Simulation summary

At the HSE level, substitutional Ir on the Ga site (Ir_Ga) in GaN (charge +1, spin 1/2, about Cs symmetry, nucleus: Ir with 4 N at 1.97 to 2.00 Å, part of the defect and with the most spin) (remark: transition-metal guests' couplings missed their lab check; much of the isotropic part may be the PAW potential's error; the PAW potential made test molecules' isotropic parts too large; the orbital term is left out, and may be large; the isotropic part lacks core polarization; in a test radical the isotropic part was over 25% off the all-electron value) shows a Fermi contact hyperfine coupling of ¹⁹³Ir of -69.0 MHz.
According to HSE, substitutional Ir on the Sn site (Ir_Sn) in cassiterite (SnO2) (charge +1, spin 1, about D2h symmetry, nucleus: Ir with 6 O at 1.94 to 1.97 Å, part of the defect and with the most spin) (remark: transition-metal guests' couplings missed their lab check; much of the isotropic part may be the PAW potential's error; the PAW potential made test molecules' isotropic parts too large; the orbital term is left out, and may be large; the isotropic part lacks core polarization; in a test radical the isotropic part was over 25% off the all-electron value) has a Fermi contact hyperfine coupling of ¹⁹³Ir of -81.0 MHz.